Calculated properties

With r2SCAN+rVV10//rev-vdW-DF2, we obtain for NH3* dissociation into NH2* + H* on the Ir(111) surface at an acac coverage of 3.1 nm⁻² (1.61 nm² cell, acac: acetylacetonate) (remark: the same calculation in rev-vdW-DF2 missed its lab check on clean surfaces' barriers; the layer rearranges into a higher form than its reference, and a lower one may exist; the layer has a lower arrangement that the search missed; the layer rearranges into a lower form than its reference; the search may have missed a lower arrangement of the layer) a forward activation barrier from the adsorbed reactant of 1.36 eV.

Calculations on the gas-phase ion-pair formation e⁻ + nHexNH2 → CH3CH2CH2CH2CH2CH2⁺ (rearranged) + NH2⁻ + e⁻ (parent molecule: hexylamine) with CCSD(T)//ωB97X-D3(BJ) (remark: not checked against measurements) yield a thermochemical threshold at 0 K of 9.78 eV.